Task: estimate the PBEsol result for the (11-20) facet of indium gallium aluminum phosphide InGaAlP3 (P3m1, no. 156) (5.9 Å film).
Answer: specific surface energy 0.85 J/m2